Simulation summary

Ga2S2Te in I41md, Se-on-Te substitution, site fraction 1/6 / SevenNet-l3i5 (machine-learned potential) / substitution energy: -0.34 eV
Bi2SnPd6 in Cm, Sb-on-Sn substitution, site fraction 1/4 / BEEF-vdW (remark: doubtful: it includes the strain energy of another functional's geometry) / substitution energy: 0.37 eV
calcium orthostannate in Pbam, Na-on-Ca substitution, site fraction 1/8 / r²SCAN / substitution energy: 5.16 eV
Co7Hf4Si6 in Im-3m, Au-on-Co substitution (6-fold site), site fraction 1/14 / r²SCAN / substitution energy: 1.07 eV
CsCaAt3 in P63/mmc, Rb substituting for Cs, 1 in 6 / HSE06 (remark: doubtful: a reported test of magnetic order or of stability may not show what is said of it) / substitution energy: 0.30 eV
stannite CZTSe, Sc-on-Cu substitution, site fraction 1/10 / r²SCAN / substitution energy: -1.68 eV
2H-molybdenum disulfide in P63/mmc, Li-on-Mo substitution, site fraction 1/8 / rVV10 (remark: doubtful) / substitution energy: 3.87 eV
delafossite CuAlO2 in R-3m, Re substituting for Cu, 1 in 16 / MACE-MPA-0 (machine-learned potential) / substitution energy: 2.83 eV
Al3PdZr2 in P63/mmc, Au-on-Pd substitution, site fraction 1/6 / PBEsol / substitution energy: 0.33 eV
L12 Pd3Ti, Ta-on-Ti substitution, site fraction 1/8 / r2SCAN+D3(BJ) / substitution energy: 1.22 eV
Au2ScYGe2 in P3m1, Ag-on-Au substitution (7-fold site), site fraction 1/8 / BEEF-vdW (remark: doubtful: it includes the strain energy of another functional's geometry) / substitution energy: 0.66 eV
ordered Mg0.5Cd0.5Te in P1, Ga-on-Cd substitution (site 1 of 2), site fraction 1/8 / r²SCAN / substitution energy: 1.29 eV
Ga3RhSc3Si2 in P31m, La-on-Sc substitution, site fraction 1/9 / SOGGA (remark: doubtful: it includes the strain energy of another functional's geometry) / substitution energy: 0.93 eV
V5Ni in C2/m, Ta substituting for V (site 1 of 3), 1 in 20 / TM (remark: doubtful: it includes the strain energy of another functional's geometry) / substitution energy: 0.22 eV
RuCrMo2N4 in P-3m1, C-on-N substitution (next to 3 Mo and 3 Ru), site fraction 1/16 / HSE06 (remark: doubtful) / substitution energy: -4.60 eV
B2 W0.5Mo0.5, Nb-on-W substitution, site fraction 1/16 / r2SCAN+SOC (remark: doubtful) / substitution energy: -0.50 eV
SnThRb2S4 in P2/m, Cs-on-Rb substitution (site 2 of 2), site fraction 1/8 / PET-OMat-S (machine-learned potential) / substitution energy: 0.03 eV
Ga2IrHf5 in Fmmm, Zr-on-Hf substitution (6-fold site), site fraction 1/20 / r2SCAN+SOC (remark: doubtful: it includes the strain energy of another functional's geometry) / substitution energy: -0.09 eV
Ta3RhCo8 in P2/m, Nb substituting for Ta (next to 10 Co and 2 Rh), 1 in 6 / r²SCAN / substitution energy: 0.30 eV
SnGe9Si2 in Cm, Bi-on-Ge substitution (site 4 of 9), site fraction 1/27 / MS-PBEl (remark: doubtful: it includes the strain energy of another functional's geometry) / substitution energy: 1.41 eV
tellurium tetraiodide in P-1, Cl-on-I substitution (1-fold site), site fraction 1/24 / HSE06+D3(BJ) / substitution energy: -0.13 eV
rock-salt scandium phosphide in Fm-3m, S-on-P substitution, site fraction 1/27 / PBEsol / substitution energy: -1.55 eV
Sc5SiS4 in I4/m, Al-on-Si substitution, site fraction 1/4 / MACE-MPA-0 (machine-learned potential) / substitution energy: 1.68 eV
Ta3B2 in P4/mbm, S-on-B substitution, site fraction 1/12 / HSE06 (remark: doubtful: it includes the strain energy of another functional's geometry) / substitution energy: 0.75 eV